Ca2 I2 O4 Pb1 Si1 (P1̄, #2) by r2SCAN+rVV10 -> mean atomic volume 22 Å³/atom